{"compound": "C–F bond scission of adsorbed CF to C* and F* on Rh(100)", "method": "harmonic transition-state theory on RPBE//rev-vdW-DF2", "log₁₀ of the forward rate constant kf (s⁻¹) at 200 °C": 3.0, "log₁₀ of the forward rate constant kf (s⁻¹) at 300 °C": 4.8, "log₁₀ of the forward rate constant kf (s⁻¹) at 400 °C": 6.1, "log10 of the reverse rate coefficient in s⁻¹ per surface site at 300 °C, for unit coverages of the reacting species": 1.8}
{"compound": "the reaction H2O2* → OOH* + H* on Ir(111) precovered with 7.8 CO per nm²", "system": "1.03 nm² cell", "method": "harmonic transition-state theory on rev-vdW-DF2", "remark": "this method missed its lab check on clean surfaces' barriers; the layer rearranges into a higher form than its reference, and a lower one may exist", "log₁₀ of the forward rate constant kf (s⁻¹) at 200 °C": 9.1, "log₁₀ of the forward rate constant kf (s⁻¹) at 300 °C": 9.8, "log₁₀ of the forward rate constant kf (s⁻¹) at 400 °C": 10.3}
{"compound": "Ru(acac)3* -> Ru(CH3C(O)CHC(CH2)O)(acac)2* + H* on Ru(10-15), B precoverage 10.6 per nm²", "system": "1.69 nm² cell, acac: acetylacetonate", "method": "harmonic transition-state theory on RPBE//rev-vdW-DF2", "remark": "the surface itself rearranges; the program warned about an electronic state; the search may have missed a lower arrangement of the layer; may be too fast, as any rise to the separated fragments isn't counted", "log₁₀ of the forward rate constant kf (s⁻¹) at 200 °C": 10.0, "log₁₀ of the forward rate constant kf (s⁻¹) at 300 °C": 10.5, "log₁₀ of the forward rate constant kf (s⁻¹) at 400 °C": 10.9}